Calculations on an In atom (bonded to 4 O and 1 H; to 6 O without the defect; 2.01 Å from the defect) at an O vacancy with one H 4.4 Å away (charge +1; as H on metal; the missing O was bonded to 1 In and 2 Ga; the metals nearest to the vacant site are Ga at 2.1 Å, Ga at 2.5 Å, In at 2.7 Å, In at 3.1 Å and Ga at 3.2 Å) in amorphous indium gallium oxide with an atomic In:Ga ratio of 2:1 with r2SCAN (remark: such values missed their lab check, which had only other elements; a learned potential made the glass; the sign means little, as η is near 1) yield a quadrupole coupling C_Q of ¹¹⁵In of 268 MHz and a field-gradient asymmetry η of 0.90.
Calculations on an In atom (bonded to 6 O; 2.99 Å from the defect) at interstitial H (charge +1; as a hydroxyl; nearest metals In at 2.8 Å, In at 2.9 Å, In at 2.9 Å, In at 3.0 Å and In at 3.0 Å) in amorphous In-Ga-Zn oxide (In:Ga:Zn = 10:1:1) with LAK on r2SCAN geometries (remark: such values missed their lab check, which had only other elements; a learned potential made the glass; includes a lasting rearrangement of the glass) yield a quadrupole coupling C_Q of ¹¹⁵In of -139 MHz.
Calculations on an In atom (bonded to 5 O at 2.04 to 2.32 Å) in amorphous indium gallium zinc oxide with an atomic ratio of In:Ga:Zn = 2:3:1 (pristine, quenched model 4) with r2SCAN (remark: such values missed their lab check, which had only other elements; a learned potential made the glass) yield a quadrupole coupling C_Q of ¹¹⁵In of -53 MHz and a field-gradient asymmetry η of 0.43.
With HSE06 on r2SCAN geometries, we obtain for an In atom (bonded to 6 O at 2.10 to 2.33 Å) in amorphous indium gallium zinc oxide with an atomic ratio of In:Ga:Zn = 3:1:1 (pristine, quenched model 8) (remark: such values missed their lab check, which had only other elements; a learned potential made the glass; the sign means little, as η is near 1) a quadrupole coupling C_Q of ¹¹⁵In of -243 MHz.
Calculations on an In atom (bonded to 5 O; 3.88 Å from the defect) at interstitial H (charge -1; as H on metal; nearest metals Zn at 1.8 Å, In at 1.9 Å, Ga at 2.6 Å, Ga at 3.0 Å and In at 3.0 Å) in amorphous indium gallium zinc oxide with an atomic ratio of In:Ga:Zn = 3:2:1 with LAK on r2SCAN geometries (remark: such values missed their lab check, which had only other elements; a learned potential made the glass; usually not the lowest form at this charge) yield a quadrupole coupling C_Q of ¹¹⁵In of -130 MHz.
With LAK on r2SCAN geometries, we obtain for an In atom (bonded to 6 O; 3.86 Å from the defect) at an O vacancy (charge +2; the missing O was bonded to 4 In; nearest metals In at 2.1 Å, In at 2.3 Å, In at 2.5 Å, In at 2.6 Å and In at 3.3 Å) in amorphous indium zinc oxide with an atomic In:Zn ratio of 2:1 (remark: such values missed their lab check, which had only other elements; a learned potential made the glass; the sign means little, as η is near 1) a quadrupole coupling C_Q of ¹¹⁵In of 192 MHz.
With HSE06 on r2SCAN geometries, we obtain for an In atom (bonded to 6 O at 2.13 to 2.25 Å) in amorphous indium gallium zinc oxide with an atomic ratio of In:Ga:Zn = 1:3:2 (pristine, quenched model 6) (remark: such values missed their lab check, which had only other elements; a learned potential made the glass) a quadrupole coupling C_Q of ¹¹⁵In of 158 MHz.
With HSE06 on r2SCAN geometries, we obtain for an In atom (bonded to 5 O; 3.07 Å from the defect) at interstitial H (charge -1; as a hydroxyl; nearest metals Ga at 2.5 Å, In at 2.7 Å, Ga at 2.7 Å, Ga at 2.9 Å and Ga at 2.9 Å) in amorphous indium gallium oxide with an atomic In:Ga ratio of 1:5 (remark: such values missed their lab check, which had only other elements; a learned potential made the glass; metals trap two of the electrons, and in HSE06 such forms are almost never as stable as charge +1; the sign means little, as η is near 1) a quadrupole coupling C_Q of ¹¹⁵In of 249 MHz.
Calculations on an In atom (bonded to 5 O and 1 H; to 5 O without the defect; 2.01 Å from the defect) at interstitial H (charge -1; as H on metal; nearest metals Zn at 1.6 Å, In at 2.0 Å, Zn at 2.7 Å, Zn at 2.8 Å and Zn at 3.1 Å) in amorphous indium gallium zinc oxide with an atomic ratio of In:Ga:Zn = 4:2:3 with LAK on r2SCAN geometries (remark: such values missed their lab check, which had only other elements; a learned potential made the glass; usually not the lowest form at this charge; includes a lasting rearrangement of the glass) yield a quadrupole coupling C_Q of ¹¹⁵In of -123 MHz.
With HSE06 on r2SCAN geometries, we obtain for an In atom (bonded to 5 O; to 6 O without the defect; 2.20 Å from the defect) at an O vacancy (charge +2; the missing O was bonded to 3 In and 1 Zn; nearest metals In at 2.2 Å, In at 2.3 Å, Zn at 2.7 Å, In at 2.7 Å and In at 3.4 Å) in amorphous indium zinc oxide with an atomic In:Zn ratio of 5:1 (remark: such values missed their lab check, which had only other elements; a learned potential made the glass) a quadrupole coupling C_Q of ¹¹⁵In of -204 MHz.
With LAK on r2SCAN geometries, we obtain for an In atom (bonded to 5 O; 3.06 Å from the defect) at interstitial H (charge -1; as H on metal; nearest metals Zn at 1.7 Å, Zn at 1.7 Å, Zn at 2.1 Å, Zn at 2.6 Å and In at 3.1 Å) in amorphous indium zinc oxide with an atomic In:Zn ratio of 1:5 (remark: such values missed their lab check, which had only other elements; a learned potential made the glass; usually not the lowest form at this charge) a quadrupole coupling C_Q of ¹¹⁵In of -250 MHz.
With r2SCAN, we obtain for an In atom (with a share of the trapped electrons; neighbours O at 2.09, 2.11 and 2.14 Å; nearest metal In at 2.76 Å; 1.99 Å from the defect) at an O vacancy with one H 3.4 Å away (charge -1; as H on metal; the missing O was bonded to 3 In and 1 Ga; the metals nearest to the vacant site are In at 1.5 Å, In at 2.0 Å, Ga at 2.2 Å, In at 3.3 Å and Ga at 3.6 Å) in amorphous indium gallium oxide with an atomic In:Ga ratio of 1:1 (remark: such values missed their lab check, which had only other elements; a learned potential made the glass; metals trap two of the electrons, and in HSE06 such forms are almost never as stable as charge +1; the sign means little, as η is near 1) a quadrupole coupling C_Q of ¹¹⁵In of 129 MHz and a field-gradient asymmetry η of 0.95.
With HSE06 on r2SCAN geometries, we obtain for an In atom (bonded to 4 O; to 5 O without the defect; 2.61 Å from the defect) at an O vacancy holding two H (charge +2; as one H on metal and a hydroxyl; the missing O was bonded to 1 In, 1 Ga and 2 Zn; nearest metals Ga at 1.9 Å, Zn at 2.0 Å, In at 2.6 Å, Ga at 3.3 Å and Zn at 3.5 Å) in amorphous indium gallium zinc oxide with an atomic ratio of In:Ga:Zn = 1:1:4 (remark: such values missed their lab check, which had only other elements; a learned potential made the glass; the structure isn't a minimum in HSE06) a quadrupole coupling C_Q of ¹¹⁵In of 316 MHz.
Calculations on an In atom (bonded to 5 O; 3.37 Å from the defect) at interstitial H (charge +1; as a hydroxyl; nearest metals Zn at 2.3 Å, Zn at 2.5 Å, Zn at 2.5 Å, Zn at 2.6 Å and Ga at 2.8 Å) in amorphous In-Ga-Zn oxide (In:Ga:Zn = 2:1:3) with LAK on r2SCAN geometries (remark: such values missed their lab check, which had only other elements; a learned potential made the glass) yield a quadrupole coupling C_Q of ¹¹⁵In of 228 MHz.
With LAK on r2SCAN geometries, we obtain for an In atom (bonded to 5 O; 3.87 Å from the defect) at an O vacancy holding one H (charge -1; as H on metal; the missing O was bonded to 1 Ga and 3 Zn; nearest metals Zn at 1.7 Å, Ga at 2.1 Å, Zn at 2.5 Å, Zn at 2.8 Å and In at 2.8 Å) in amorphous indium gallium zinc oxide with an atomic ratio of In:Ga:Zn = 2:1:2 (remark: such values missed their lab check, which had only other elements; a learned potential made the glass; it may ionize in a larger cell; metals trap two of the electrons, and in HSE06 such forms are almost never as stable as charge +1) a quadrupole coupling C_Q of ¹¹⁵In of -126 MHz.
With HSE06 on r2SCAN geometries, we obtain for an In atom (bonded to 6 O; 3.58 Å from the defect) at an O vacancy (charge 0; the missing O was bonded to 1 In and 2 Ga; nearest metals Ga at 1.3 Å, In at 1.9 Å, Ga at 2.0 Å, Zn at 3.3 Å and Ga at 3.4 Å) in amorphous indium gallium zinc oxide with an atomic ratio of In:Ga:Zn = 1:4:1 (remark: such values missed their lab check, which had only other elements; a learned potential made the glass) a quadrupole coupling C_Q of ¹¹⁵In of 182 MHz.